| Crystal | Space group | Functional | Lattice thermal conductivity κ_a at 300 K from r2SCAN BTE calculations [W m⁻¹ K⁻¹] | κ_lat,b (300 K, BTE, r2SCAN) [W m⁻¹ K⁻¹] | Lattice thermal conductivity along [001] at 300 K obtained by solving the BTE with r2SCAN force constants [W m⁻¹ K⁻¹] | r2SCAN BTE mean free path Λ_50 at 50% thermal conductivity accumulation at 300 K [nm] | Isotopically pure average lattice thermal conductivity at 300 K (r2SCAN, BTE) [W m⁻¹ K⁻¹] | r2SCAN BTE 4ph share of heat-carrying phonon scattering at T = 300 K [%] |
|---|---|---|---|---|---|---|---|---|
| SrLu2O4 | Cmcm, No. 63 | r²SCAN | 12.49 | 7.97 | 6.31 | 28.0 | 8.94 | 7.4 |
| Mg5Te4S | I-4m2 | r2SCAN+rVV10 | 8.63 | 8.63 | 5.59 | 87.9 | 7.90 | 16.0 |